C15 ZrZn2 (space group Fd-3m) was studied in rev-vdW-DF2, where its d_min(Zn-Zn) equals 2.601 Å, its shortest Zn-Zr interatomic distance equals 3.050 Å and its d_min(Zr-Zr) equals 3.185 Å. Within DFT-r2SCAN, scandium-doped wurtzite AlN (41.7% of cation sites) ((0001) layer biaxially strained by -1%, one quasi-random Al₂₈Sc₂₀N₄₈ structure, one polar domain) (remark: not checked against measurements) is found to have a piezoelectric coefficient e31 of -0.74 C m⁻², a piezoelectric coefficient e15 of -0.27 C m⁻² and an e31,f piezoelectric coefficient of a substrate-clamped film of -2.26 C m⁻². Within TASK on r²SCAN geometries, 4H-SiC (space group P6₃mc) in which In replaces 2.08% of the Si atoms (1.0×10²¹ cm⁻³) (neutral dopant in a periodic supercell, hexagonal site with 4 C neighbors, undoped r2SCAN lattice parameters, 3m site symmetry, without SOC) (remark: not checked against measurements; another form is close in energy, and other methods may prefer it) is found to have a ΔE_C on doping, lowest sublevel of the split edge of 0.025 eV, a spectral weight of the lowest level formed by splitting of the conduction band edge E_c of 29 %, a change in energy on doping of the second-lowest level arising from the conduction band edge splitting of 0.074 eV and a spectral weight of the second-lowest level formed by splitting of the conduction band edge E_c of 60 %. A Ga atom (neighbours O at 1.83, 1.84 and 1.85 Å; H at 1.52 Å; nearest metal Ga at 2.97 Å; 1.52 Å from the defect) at an O vacancy holding one H (charge -1; as H on metal; the missing O was bonded to 1 In, 2 Ga and 1 Zn; nearest metals Zn at 1.6 Å, In at 2.0 Å, Ga at 2.3 Å, In at 3.2 Å and Ga at 3.4 Å) in low-density a-InGaZnO₄ (ρ = 5.24 g/cm³) was studied in LAK on r²SCAN geometries (remark: such values missed their lab check; a learned potential made the glass; it may ionize in a larger cell; metals trap two of the electrons, and in HSE06 such forms are almost never as stable as charge +1), where its ⁷¹Ga quadrupole coupling C_Q (eQV_zz/h) equals -21.5 MHz and its electric-field-gradient (EFG) asymmetry η equals 0.56. Within DFT-r2SCAN, a Ga atom (bonded to 4 O; to 5 O without the defect; 2.01 Å from the defect) at an O vacancy (charge 0; the missing O was bonded to 1 In, 1 Ga and 1 Zn; nearest metals In at 1.9 Å, Zn at 2.0 Å, Ga at 2.0 Å, Zn at 3.2 Å and Zn at 3.3 Å) in amorphous InGaZnO_x (In/Ga/Zn molar ratio 1/1/4) (remark: such values missed their lab check; a learned potential made the glass; it may ionize in a larger cell) is found to have a ⁷¹Ga quadrupole coupling C_Q (eQV_zz/h) of -12.0 MHz and an electric-field-gradient (EFG) asymmetry η of 0.28. Within RPBE, a substitutional Ag atom (Ag_Rh) in fcc Rh (remark: the same calculation in PBEsol missed its lab check) is found to have a triply degenerate eigenvalue of the elastic dipole tensor (> 0 for dilatation of the crystal) of 5.3 eV. Within DFT-r2SCAN, an O atom (bonded to 3 Ga; 3.29 Å from the defect) at interstitial H (charge -1; as a hydroxyl; nearest metals Ga at 2.6 Å, Ga at 2.6 Å, Ga at 2.8 Å, Ga at 2.9 Å and Ga at 3.1 Å) in a-Ga₂O₃ (remark: not checked against measurements; a learned potential made the glass; metals trap two of the electrons, and in HSE06 such forms are almost never as stable as charge +1; includes a lasting rearrangement of the glass; without the cell's charged background, about 0.2 eV higher per unit of positive charge; with the core hole its sign may differ) is found to have an O 1s binding energy shift in the initial-state approximation, relative to the O mean in the pristine film of 0.70 eV and an initial-state chemical shift of the O 1s XPS binding energy from the same atom's defect-free value of -0.20 eV. Within rev-vdW-DF2//r²SCAN+rVV10, bis(ethylbenzene)molybdenum adsorbed on a full inhibitor layer of butanal (bound by butanal → C4H7O* + ½ H2; 5.6 per nm²) on bare TiN(100) slab (supercell area of 1.78 nm²) (remark: not checked against measurements; its electronic state is in doubt) is found to have a molecular adsorption energy (negative if bound) of -0.58 eV. Within DFT-r2SCAN, an O atom (bonded to 1 In, 1 Ga and 3 Zn; to 1 Ga and 2 Zn without the defect; 2.56 Å from the defect) at interstitial H (charge -1; as H on metal; nearest metals Zn at 1.7 Å, Ga at 1.7 Å, Ga at 3.1 Å, Ga at 3.4 Å and Zn at 3.5 Å) in amorphous In-Ga-Zn oxide (In:Ga:Zn = 2:2:1) (remark: such values missed their lab check; a learned potential made the glass; usually not the lowest form at this charge) is found to have an oxygen-17 quadrupolar coupling C_Q of 1.88 MHz and an electric-field-gradient (EFG) asymmetry η of 0.46. Within ωB97M-V//ωB97X-D3(BJ), gaseous MoO2(Me-amd)⁺ (cation of: (N,N'-dimethylacetamidinato)dioxomolybdenum) is found to have a lowest-energy spin multiplicity of 1. Sc substituting for Al paired with O substituting for N at the 180° domain wall on (101̄0) in wurtzite AlN (zigzag inversion domain boundary (IDB*), charge state q = +1, defect at fractional coordinates (0.333, 0.667, 0) and (0.667, 0.333, 0) of the non-polar parent cell, one defect per 93 Å² of wall, planar wall motion) was studied in PBEsol on r²SCAN+rVV10 geometries (remark: not checked against measurements), where its intrinsic domain-wall motion barrier (no defect) for the same wall area equals 2.868 eV. the transition state of the gas-phase ligand exchange Pt(MeCp)(CH3)3 + AlH3 → PtH(MeCp)(CH3)2 + AlH2(CH3) (singlet pathway, elementary step 1 of 2) was studied in ωB97X-D3(BJ), where its Pt-C bond length (bond that breaks during the reaction) equals 2.12 Å, its Mayer bond order for the platinum–carbon bond that undergoes cleavage in the reaction equals 0.78, its Al-H bond length (bond that breaks during the reaction) equals 1.59 Å, its Mayer bond order for the aluminum–hydrogen bond that undergoes cleavage in the reaction equals 0.78, its platinum–hydrogen distance for the bond that the reaction forms equals 2.39 Å and its Mayer bond order for the platinum–hydrogen bond established in the course of the reaction equals 0.12. Within r²SCAN+rVV10, tetragonal (P42/nmc) ZrO2 with Sn on 6.25% of the cation sites (stress-free, one quasi-random Zr30Sn2O64 cell) is found to have a mean Bader net atomic charge on tin of 2.58 e, a mean Bader net atomic charge on zirconium of 2.70 e and a mean Bader net atomic charge on oxygen of -1.34 e. Within PBE0-D3(BJ)//ωB97X-D3(BJ), the gas-phase electron-impact dissociative ionization ScH₃ + e⁻ → H⁺ + ScH₂ + 2e⁻ (remark: not checked against measurements) is found to have a thermochemical threshold E_th(0 K) of 16.48 eV. O_S defect in a free-standing 1T-PtS₂ monolayer was studied in dielectric-dependent range-separated hybrid r²SCAN (remark: such values missed their lab check), where its (0/+) defect level above the top of the valence band equals 0.10 eV, its (0/+) defect level below the bottom of the conduction band equals 3.06 eV and its position of the +1/0 defect transition level relative to E_vac equals -7.16 eV. Within transition-state theory on r²SCAN+rVV10, the reaction Ru(dmpd)2 → C14H21Ru* + H* (by C-H scission; Ru(dmpd)2 = bis(2,4-dimethylpentadienyl)ruthenium) at a full inhibitor layer of bis(dimethylamino)dimethylsilane (bound by SiMe2(NMe2)2 → SiC6H17N2* + ½ H2; 1.9 per nm²) on Ru(0001) (clean surface) (cell footprint 1.57 nm², gas pressure set to 10 Pa) (remark: not checked against measurements; the inhibitors move aside, over an unknown barrier; with estimated vibrations) is found to have an E_a(from adsorbed state, 250 °C) in the Arrhenius rate law of 1.87 eV, a log10(A / s⁻¹) for the reaction from the adsorbed state at 250 °C of 12.3, a base-10 logarithm of the unimolecular rate constant from the adsorbed state in s⁻¹ at 250 °C of -5.7 and a log10 of the reactive uptake coefficient at 250 °C of -18.0. One impact of a neutral 15 eV Ar atom on Si₃N₄ (amorphous, rearranged, with NH₂ and NH) (incident along the normal, on a line that passes 1.12 Å from N 4.2 Å below the top and 0.41 Å from Si 5.2 Å below the top, slab at 0 K, at the moment of the greatest force on the projectile) was studied in PBEsol on r²SCAN geometries (remark: not checked against measurements; one trajectory, not a mean; a learned potential made the glass), where its E_pot relative to the resting slab plus the isolated projectile equals 5.06 eV. the gas-phase reaction SnCl(NMe2)3 → Sn(NMe2)3 + Cl was studied in ωB97M(2)//PBE0-D3(BJ), where its reaction enthalpy for bond cleavage at 298 K equals 376.1 kJ/mol. Within scalar-relativistic r²SCAN, the iron–barium neutral-atom pair in isolation (lowest unrestricted SCF solution located) is found to have an expectation value of the S² operator with the atoms 1.3 Å apart of 0.00, an expectation value of the S² operator with the atoms 1.4 Å apart of 0.00, an expectation value of the S² operator with the atoms 1.5 Å apart of 0.00, an expectation value of the S² operator with the atoms 1.6 Å apart of 0.00, an expectation value of the S² operator with the atoms 1.8 Å apart of 2.05 and an expectation value of the S² operator with the atoms 2 Å apart of 2.19. Within transition-state theory on rev-vdW-DF2//r²SCAN+rVV10, the reaction Mo(CO)6 → Mo(CO)5* + CO on a-Si₂N₂O with mixed termination (1.7 NH₂ + 3.4 OH + 3.4 NH per nm²) (cell footprint 1.18 nm², gas pressure set to 10 Pa) (remark: this method missed its lab check on sticking probabilities; its edge-sharing tetrahedra may be unusually reactive; one patch of a glass that a learned potential made; the slab has a lower form) is found to have an E_a(from adsorbed state, 250 °C) in the Arrhenius rate law of 1.18 eV, a base-10 logarithm of the unimolecular rate constant from the adsorbed state in s⁻¹ at 250 °C of 1.8, a log10 of the backward rate constant (s⁻¹) at 250 °C of 9.1 and a log10 of the reactive uptake coefficient at 250 °C of -11.5. The model's only O atom bonded to two Hf and one In in the amorphous HfO2 in a stack of amorphous HfO₂/amorphous InGa₃Zn₂O₈ heterostructure was studied in PBEsol on HSE06 geometries (remark: atoms' shifts narrowly missed their lab check; one small model of the interface; includes this model's interface dipole), where its initial-state ΔE_B(O 1s) relative to the mean E_B inside amorphous InGa₃Zn₂O₈ equals -0.97 eV. The reaction Ru(tmm)(CO)3 → Ru(tmm)(CO)2* + CO (Ru(tmm)(CO)3 = tricarbonyl(trimethylenemethane)ruthenium) at a full inhibitor layer of bis(dimethylamino)dimethylsilane (bound by SiMe2(NMe2)2 + H* → SiC4H12N* + C2H7N; 1.9 per nm²) on disordered RuO₂ layer on Ru(0001), with 3.8 OH per nm² (a model of ruthenium's native oxide) (supercell area of 1.57 nm²) was studied in optB88-vdW//r²SCAN+rVV10 (remark: not checked against measurements; a spectator ligand has slipped on or left its metal; from a constrained structure, not a true saddle; its electronic state is in doubt; one patch of a glass that a learned potential made; the constraint may raise the top; the true top may be higher), where its transition-state level, with the zero of energy at the separated reactants equals 2.07 eV, its transition-state energy relative to the adsorbed state equals 2.81 eV and its change in transition-state energy due to the inhibitor (inhibited − uninhibited, most favorable site on each) equals 1.78 eV. Within transition-state theory on PBEsol with r²SCAN+rVV10's prefactor, a Mo monomer on Ir(111) (remark: the same calculation in r2SCAN+rVV10 missed its lab check on barriers) is found to have a jump rate per path along the easiest diffusion direction at 25 °C of 410 s⁻¹, a jump rate per path along the easiest diffusion direction at 100 °C of 41000 s⁻¹, a jump rate per path along the easiest diffusion direction at 250 °C of 7.8e+06 s⁻¹ and a jump rate per path along the easiest diffusion direction at 400 °C of 1.4e+08 s⁻¹. the Si-H oxidation step for SiGe in aqueous PAA (peracetic acid) modeled with the SiH(GeH₃)₂-H cluster (+3 explicit H2O, 1 M etchant, 1-step oxidation) was studied in PBE0-D3(BJ)/SMD//B3LYP-D4 (remark: this method missed its lab check), where its reactant-complex free energy at 25 °C, referenced to the free reactants equals 21.8 kJ/mol, its Gibbs energy barrier at 25 °C measured from the free reactants (Si-H and O-O bond scission, Si-O and H-O bond formation, transfer of 2 H) equals 112.5 kJ/mol and its free energy of the product complex with respect to the isolated reactants at 25 °C equals -385.6 kJ/mol.